DFT results

YScMn2CSi2 in Cm, no. 8, (010) facet, 3.7 Å film by PET-OMat-S (machine-learned potential) -> surface energy σ 1.88 J/m^2
La2Rh2Au in Cmmm, no. 65, (110) facet, 3.8 Å film by HSE06 -> calculated energy gap 0.00 eV
VPd2Ag in P4/mmm, no. 123, point defect Pt_Pd, 1 in 16 by HSE06 -> energy of substitution -0.46 eV
K2Ag2ZrTe4 in C2, neutral K vacancy, 36-atom cell by HSE06 -> calculated widest band gap in the vicinity of the Fermi level 1.942 eV, calculated occupied-unoccupied gap 0.000 eV
Pt4AuCu in P4/mmm, no. 123, neutral point defect V_Cu, 24-atom cell by HSE06 -> DOS within ~0.4 eV of E_F 0.804 states/eV per atom
Ti2NbRu6Al3 in C2/m, no. 12, neutral point defect Ti_Ru (next to 4 Al, 1 Nb and 3 Ti), 24-atom cell, from the pure elements by r²SCAN+D3(BJ)-ATM+SOC (remark: doubtful: it includes the strain energy of another functional's geometry) -> E_f 0.77 eV
Pb4SnS3Se2 in Cm, (010) surface, 8.4 Å film by HSE06 -> surface energy σ 0.18 J/m^2
ordered In0.2Al0.8P0.8As0.2 in Imm2, no. 44, (100) facet, 7.9 Å film by MS1 -> electron affinity (EA) 4.09 eV